Computed values

DFT-r2SCAN predicts that YMn2B2(103) [I4/mmm] has a work function Φ of 3.3 eV.